Simulation summary

beta-Si3N4 (0001) with 6.0 OH and 6.0 NH groups per nm², reaction O-H* + Ru(PhEt)(Et-chd) → O-Ru(Et-chd)(PhEt·H)* (Ru(PhEt)(Et-chd) = (1-ethyl-1,4-cyclohexadiene)(ethylbenzene)ruthenium), 1.50 nm² cell / ωB97M-V//r2SCAN+rVV10 (remark: not checked against measurements; the slab has a lower form) / final-state energy with products adsorbed, relative to reactants at infinite separation -0.29 eV
surface dissociation step CH3CH2C* + * → CH3CHC* + H* on Co/Si-terminated CoSi(100) / rev-vdW-DF2 (remark: not checked against measurements) / ΔE of reaction with adsorbates at infinite separation 0.36 eV
amorphous InGaZnO4 with 6.9 OH per nm², reaction OH* + aniline → NHPh* + H2O, 1.16 nm² cell / r2SCAN+rVV10 (remark: not checked against measurements; one patch of a glass that a learned potential made; the slab has a lower form) / final-state energy with products adsorbed, relative to reactants at infinite separation -0.86 eV
bare Ru(0001), reaction HfCp(OMe)3 → C8H13HfO3* + H* (by C-H scission; HfCp(OMe)3 = (cyclopentadienyl)trimethoxohafnium) at a full inhibitor layer of butanethiol (bound by BuSH → C4H9S* + ½ H2; 5.7 per nm²), less one molecule per cell,, 1.57 nm² cell / rev-vdW-DF2//r2SCAN+rVV10 (remark: not checked against measurements) / final-state energy with products adsorbed, relative to reactants at infinite separation 0.32 eV
amorphous Si2N2O with 1.7 NH2, 3.4 OH and 3.4 NH per nm², reaction O-H* + SiHCl3 → O-SiHCl2* + HCl, 1.18 nm² cell / r2SCAN+rVV10 (remark: not checked against measurements; its edge-sharing tetrahedra may be unusually reactive; one patch of a glass that a learned potential made; the slab has a lower form) / overall reaction energy, separated reactants to separated products -0.56 eV
the reaction Al(N(CH3)2)(iPr-amd)* → Al(N(CH3)2)* + iPr-amd* on Al/Co-terminated CoAl(110), iPr-amd: N,N'-diisopropylacetamidinate / r2SCAN+rVV10//rev-vdW-DF2 (remark: this method puts whole depositions too far uphill; the slab's lower magnetic state isn't used) / ΔE of reaction with adsorbates at infinite separation 0.21 eV
decomposition of surface-bound Ir(cyclo-CCHCHCHCH) to adsorbed Ir and adsorbed cyclo-CCHCHCHCH on iridium (211) / rev-vdW-DF2 (remark: this method puts whole depositions too far uphill) / ΔE of reaction with adsorbates at infinite separation 0.27 eV
amorphous HfO2 with 6.7 OH per nm², reaction O-H* + Hf(OtBu)4 → O-Hf(OtBu)3* + tBuOH (Hf(OtBu)4 = tetrakis(tert-butoxo)hafnium) at a full inhibitor layer of bis(dimethylamino)dimethylsilane (bound by SiMe2(NMe2)2 + H* → SiC4H12N* + C2H7N; 1.7 per nm²), 1.19 nm² cell / ωB97M-V//r2SCAN+rVV10 (remark: not checked against measurements; a surface atom is drawn up, over an unknown barrier; one patch of a glass that a learned potential made) / final-state energy with products adsorbed, relative to reactants at infinite separation -0.05 eV / overall reaction energy, separated reactants to separated products 0.41 eV